Calculated properties

Crystal; Space group; Case; Functional; Remark; Highest-frequency Γ mode without LO–TO splitting [cm⁻¹]
RuNb8; No. 139; -; PET-MAD-S 1.6 (machine-learned potential); without LO-TO splitting; 234
C2H10N2O5; P21212; at 2 GPa; PET-MAD-S 1.6+D3(BJ) (machine-learned potential); without LO-TO splitting; 3323
hcp Lu; -; +1.5% strain along [11-20], no Poisson relaxation; SevenNet-l3i5 (machine-learned potential); without LO-TO splitting; 92
IrNbGe; No. 111; -; PET-OMat-S (machine-learned potential); without LO-TO splitting; 284
AgAuS2; C2/m; -; rev-vdW-DF2; without LO-TO splitting; 308
IrMnTiGe; No. 216; -; MACE-MPA-0+D3(BJ) (machine-learned potential); without LO-TO splitting; 270
NbTiAs; No. 129; -; PET-OMat-S (machine-learned potential); without LO-TO splitting; 262
In2Pd; No. 225; -; PET-OMat-S (machine-learned potential); without LO-TO splitting; 141
Ca2PH; P4/nmm; -; PBEsol; without LO-TO splitting; 1124
Al4Pt9Ni3; No. 38; -; SevenNet-l3i5 (machine-learned potential); without LO-TO splitting; 302
CuCoMg2O6; No. 146; -; PET-OMat-S (machine-learned potential); without LO-TO splitting; 574
Cr2La2C3; No. 12; -; PET-OMat-S (machine-learned potential); without LO-TO splitting; 709
TlPd7; No. 225; -; HSE06; without LO-TO splitting; 206
CoIrLaO6; No. 149; -; MACE-MPA-0 (machine-learned potential); without LO-TO splitting; 618
Sn2Cu5Ni; No. 25; -; SevenNet-l3i5 (machine-learned potential); without LO-TO splitting; 225
Mo2Ge3; No. 12; -; PET-OMat-S (machine-learned potential); without LO-TO splitting; 247
CsGeF3; R3c; -; SevenNet-0 (machine-learned potential); without LO-TO splitting; 433
GaRu3; No. 221; -; SevenNet-0 (machine-learned potential); without LO-TO splitting; 188
TaBiSr2O6; No. 225; -; AM05; without LO-TO splitting; 839
Pd3PtGe4; No. 6; -; PET-MAD-S 1.6 (machine-learned potential); without LO-TO splitting; 229
GaCoMn; No. 107; -; PET-OMat-S (machine-learned potential); without LO-TO splitting; 257
SnIrMnHf; No. 216; -; BLYP; without LO-TO splitting; 198
CoNi4; R-3m; -; EAM (force field); without LO-TO splitting; 305
CoMn3Nb2; No. 166; -; MACE-MPA-0 (machine-learned potential); without LO-TO splitting; 228